DFT results

Q: What does r2SCAN on HSE06 geometries give for the complex formed by interstitial H and interstitial H in aluminum nitride (spin-1/2 defect with charge -1 in a roughly C_3v configuration) (remark: this charge is never the stable one)?
A: The net spin on all the Al atoms is 0.06 electrons, the net spin on all the H atoms is 0.49 electrons and the net spin on all the N atoms is 0.44 electrons.

Q: What does r2SCAN on HSE06 geometries give for the complex formed by a substitutional Mg impurity at the Al site and the Al vacancy in α-alumina (#167) (spin-1/2 center with charge -1 and roughly C1 symmetry) (remark: the ground state is unsure)?
A: The net spin on all the Al atoms is -0.01 electrons, the net spin on all the Mg atoms is 0.00 electrons and the net spin on all the O atoms is 1.01 electrons.